Computed values

Formula & Space group & Case & Theory & Remark & Average phonon-defect scattering rate at 2 THz due to force-constant changes only [ns⁻¹] & Average phonon-defect scattering rate at 3 THz due to force-constant changes only [ns⁻¹] & Average phonon-defect scattering rate at 4 THz due to force-constant changes only [ns⁻¹] & Average phonon-defect scattering rate at 6 THz due to force-constant changes only [ns⁻¹] & Average phonon-defect scattering rate at 8 THz due to force-constant changes only [ns⁻¹] & Average phonon-defect scattering rate at 12 THz due to force-constant changes only [ns⁻¹] \\
\hline
3C-SiC & F-43m & Ca on Si's site, charge -1, 1 unpaired electron, no free-carrier scattering, 1e20 defects/cm³ & r2SCAN + T-matrix and Boltzmann transport & this method missed its lab check on dopants that give free carriers; the defect's scattering is probably a little low; leaves out scattering by the defect's spin or reorientation & 0.49 & 3.2 & 20 & 290 & 130 & 63 \\